Task: estimate the r2SCAN result for S at the symmetric tilt GB in hcp Ru with boundary plane (11$\bar{2}$4) and tilt axis [1$\bar{1}$00] (1.55 solute atoms/nm²) (remark: this method missed its lab check).
Answer: segregation energy from its most stable site in bulk Ru (negative if bound) (most stable site) -2.37 eV